1. the reaction SiHCl3* → SiHCl2* + Cl* on Si-terminated IrSi(011) (axes b < a < c) precovered with 2.5 CH2CHCH2 per nm², 1.57 nm² cell: rev-vdW-DF2 (remark: the barrier may be too high, as the path starts above the reactants' lowest state; the layer rearranges into a higher form than its reference, and a lower one may exist; the saddle is mainly another motion than the bond's breaking; further bonds break past the saddle) Si-Cl bond length in the transition state (breaking bond) 2.13 Å, imaginary frequency of the transition state (magnitude, rigid slab) 127 cm^-1, net atomic Bader charges summed over the adsorbate in the transition state -0.16 e, ZPE correction to the forward barrier -0.07 eV
2. surface reaction SiCl4* → SiCl3* + Cl* on the silicon-terminated (111) face of C54-phase TiSi2 at an initial N(CH3)2 coverage of 3.7 per nm², in-plane cell area 1.36 nm²: rev-vdW-DF2 (remark: the barrier may be too high, as the path starts above the reactants' lowest state) Si-Cl bond length in the transition state (breaking bond) 2.44 Å, imaginary frequency of the transition state (magnitude, rigid slab) 112 cm^-1, net atomic Bader charges summed over the adsorbate in the transition state -0.64 e, ZPE correction to the forward barrier -0.05 eV